compound  symmetry  case  method  result
tetragonal Rh2TaSn  I4/mmm  -  DFT-PBEsol  phonon-limited resistivity at 300 K along the best direction 60.10 μΩ cm; ratio of the highest to the lowest resistivity by direction 1.36; phonon-limited resistivity at 77 K by Ziman's formula 14.70 μΩ cm; rise of the phonon-limited resistivity with temperature at 300 K 0.346 % per K; Drude lifetime of the electrons at 300 K 4.2 fs; plasma energy in PBEsol 4.00 eV
rhombohedral Sc2N  R-3m  -  DFT-r2SCAN  volume 16.0 Å³/atom
cubic Cs2KLaF6  Fm-3m  -  DFT-HSE06  theoretical least direct gap 8.15 eV
cubic LuRh7  Fm-3m  -  DFT-PBEsol  formation energy -0.27 eV/atom
monoclinic K2LiVO4  P21/m  -  DFT-r2SCAN  net magnetic moment 0.00 μB/atom
tetragonal CaRhIn5  P4/mmm  -  DFT-r2SCAN  phonon-limited resistivity at 300 K 16.0 μΩ cm
tetragonal KNbN2  I-42d  temperature: 300, bands: hse06, carriers: holes, doping: 19  perturbation theory (r2SCAN)  electronic permittivity, as AMSET was given it 5.9
tetragonal CaHo3Ni4B16  I-4m2  -  DFT-PBEsol  shear modulus 142 GPa; Young's modulus 343 GPa
cubic ScRuSb  F-43m  -  DFT-PBEsol  density 7.31 g/cm³; states at Fermi level 1.33 per eV per atom
PtSnS  Pmn21  -  r2SCANh  volume 20.0 Å³/atom
tetragonal NaMgSb  P4/nmm  -  r2SCAN+rVV10  theoretical Kane energy of the transition across the least direct gap 0.57 eV
trigonal Sr2LaN2  P-3m1  -  DFT-r2SCAN  density 4.53 g/cm³; energy above competing phases 4 meV/atom; cohesive energy 4.43 eV/atom; states at Fermi level 0.17 per eV per atom